Q: What does hybrid DFT (HSE06) give for LaW2SiGeC (P4mm)?
A: The electronic DOS in a window of about ±0.4 eV centered on the Fermi energy is 0.288 states/eV per atom, the maximum zone-centre vibrational frequency of the computational cell is 760.5 1/cm and the alloy formation enthalpy from the P4/mmm parent compounds LaW2Si2C and LaW2Ge2C is -7.834 meV/atom.

Task: estimate the TM result for NiSe (P4_2/mmc).
Answer: electronic DOS in a window of about ±0.4 eV centered on the Fermi energy 0.743 states/eV per atom